Task: estimate the optB88-vdW//rev-vdW-DF2 result for the reaction Rh(acac)(cod)* → Rh(acac)* + cod* on Rh(211) precovered with 1.1 acac per nm² (1.78 nm² cell, acac: acetylacetonate, cod: 1,5-cyclooctadiene) (remark: the same calculation in rev-vdW-DF2 missed its lab check on clean surfaces' barriers; the barrier may be far too high, as the path may not begin at the reactant's lowest pose; close to its periodic image, so may depend on the cell's size; the clean surface was searched harder than the layer; DFT didn't follow the whole path).
Answer: transition-state destabilization relative to the clean surface, both energies referenced to the gas (positive = less stable) 0.47 eV

Task: estimate the rev-vdW-DF2 result for the CH3OH* → CH3O* + H* step on ruthenium(0001) carrying 3.1 preadsorbed N,N'-dimethylacetamidinate (Me-amd) ligands per nm² (1.59 nm² cell, Me-amd: N,N'-dimethylacetamidinate) (remark: this method missed its lab check on clean surfaces' barriers; it binds differently on the clean surface; the clean surface's cell may differ in width).
Answer: transition-state destabilization relative to the clean surface, both energies referenced to the gas (positive = less stable) 0.42 eV

Task: estimate the optB88-vdW//rev-vdW-DF2 result for the ligand-release step Mo((CH3)3CN)2(N(CH3)2)2_ads → Mo((CH3)3CN)(N(CH3)2)2_ads + (CH3)3CN_ads on H-precovered Mo(321) (7.8 H per nm²) (lateral cell area: 1.67 nm²) (remark: the same calculation in rev-vdW-DF2 missed its lab check on clean surfaces' barriers; the clean surface's value is doubtful).
Answer: transition-state destabilization relative to the clean surface, both energies referenced to the gas (positive = less stable) 0.51 eV